r2SCAN gives Zr2Rh3Ir3 in Pmmm, #47 a width of the photon-energy range with hyperbolic dispersion of 0.00 eV and an interband ε2 averaged over 800–2500 nm of 41. r2SCAN gives Bi2NpO6 in Pnnm, #58 a site-projected magnetic moment of Np of 0.88 μ_B. r2SCAN+rVV10 predicts that Ti2NbSe6 in C2/m, #12 has a bulk modulus of 37 GPa. r2SCAN predicts that Y3WO6(BO3) in P63, #173 has a Bader volume averaged over Y sites of 12.2 Å^3, a Bader volume averaged over W sites of 8.8 Å^3, a Bader volume averaged over B sites of 1.4 Å^3 and a Bader volume averaged over O sites of 13.2 Å^3. r2SCAN predicts that Cu2InBSe4 in I-4, #82 has a Bader volume averaged over Cu sites of 15.5 Å^3, a Bader volume averaged over In sites of 20.1 Å^3, a Bader volume averaged over B sites of 7.2 Å^3 and a Bader volume averaged over Se sites of 26.6 Å^3. r2SCAN+rVV10 predicts that Sb-121 Mossbauer data on Au5Sb4 in I4/m, #87 has a Sb Mössbauer shift δ (w.r.t. InSb) of -1.05 mm/s, an antimony nuclear quadrupole coupling e²Qq of 6.69 mm/s, a Vzz at the Sb nucleus of -15.2 ×10²¹ V/m² and a η of the EFG at Sb of 0.41. r2SCAN gives Zr2FeNiSb2 in I-42d, #122 a stiffness coefficient c11 of 277 GPa, a stiffness coefficient c12 of 72.1 GPa, a stiffness coefficient c13 of 72.7 GPa, a stiffness coefficient c33 of 280 GPa, a stiffness coefficient c44 of 70.1 GPa and a stiffness coefficient c66 of 68.0 GPa. r2SCAN predicts that Zr5AgIn4 in P4/mmm, #123 has a bulk modulus of 102 GPa.